Calculated properties

When a (100) film of Ti6RuFe (t_film ≈ 11 Å, surface ∥ parent {110}_tet, Ni replacing the outermost Fe) is calculated with DFT-HSE06, the theoretical bandgap energy is 0.00 eV.
When neutral Ta on the Ir site (next to 12 Ir) in TaIr7 in Fm-3m, no. 225 (32-atom cell, Ta-rich growth conditions) is calculated with r2SCAN+SOC (remark: doubtful: it includes the strain energy of another functional's geometry), the defect formation enthalpy ΔHf is -3.12 eV.
We ran r2SCAN+SOC on a (110) slab of Ta2NbRu in Fm-3m, no. 225 (6.8 Å thick film) and found that its work function φ is 4.59 eV.
We ran MACE-MPA-0 (machine-learned potential) on HfZr3N4O2 in Amm2, no. 38 and found that its formation energy is -2.14 eV per atom.
We ran SOGGA11 on Al2SnI4Br2 in P1, no. 1 (remark: doubtful) and found that its CBM effective mass is 2.56 m₀.
When ZrPt8 in C2/m is calculated with DFT-PBEsol, the DOS near EF (about ±0.4 eV) is 0.840 states/eV per atom.
When Te-site P in ordered CdS0.75Te0.25 in Cm, no. 8 (1 in every 4 substituted) is calculated with SevenNet-l3i5 (machine-learned potential), the energy of substitution is 0.97 eV.
When Si-site As in CrB-type yttrium monosilicide (1 in every 16 substituted) is calculated with OFR2 (remark: doubtful: it includes the strain energy of another functional's geometry), the energy of substitution is -0.55 eV.